{"formula": "pristine copper (100) substrate", "case": "adsorbed product of the step CoCp(CO)2 → Co(C5H5)(CO)* + CO*, coverage 0.99 per nm²", "xc": "r2SCAN on r2SCAN+rVV10 geometries", "remark": "the product may have lower forms", "surface work function in the presence of the adsorbate [eV]": 4.20}
{"formula": "bare Ta(110)", "case": "reacted SiCl4 (split into ClSi (on Ta) and 3 × Cl (on Ta)), coverage 0.81 per nm²", "xc": "r2SCAN on r2SCAN+rVV10 geometries", "remark": "other products may be lower", "surface work function in the presence of the adsorbate [eV]": 4.78}